DFT results

NbW2MoS8 in P3m1 was studied in GFN1-xTB (tight binding) (remark: without LO-TO splitting), where its highest phonon wavenumber at q = 0 (without LO–TO splitting) equals 444 1/cm.
α-Ti was studied in GGA-PBE (remark: without LO-TO splitting), where its highest phonon wavenumber at q = 0 (without LO–TO splitting) equals 180 1/cm.
HgZnTe2 in #156 was studied in WC (remark: without LO-TO splitting), where its highest phonon wavenumber at q = 0 (without LO–TO splitting) equals 174 1/cm.
InGaAlSb3 in #156 was studied in PET-OMat-S (machine-learned potential) (remark: without LO-TO splitting), where its highest phonon wavenumber at q = 0 (without LO–TO splitting) equals 303 1/cm.